Simulation summary

Ti substituting for Al (site 3 of 3) in MoAl5 [P6322] (1 in 30) was studied in r²SCAN, where its density of states within about 0.4 eV of the Fermi level equals 0.228 states/eV per atom.
Within WC, the (101) surface of Y4Ag [I4/mmm] (10.4 Å film) is found to have a density of states within about 0.2 eV of the Fermi level of 1.563 states/eV per atom.
The (110) surface of ScPdAuZn [F-43m] (13.5 Å film) was studied in HISS+SOC (remark: doubtful: it includes the strain energy of another functional's geometry), where its surface energy equals 1.24 J/m2.
CrFe₅Ni₆(100) [C2/m] (film 6.1 angstroms in thickness) was studied in MEAM (force field), where its surface energy equals 1.95 J/m2.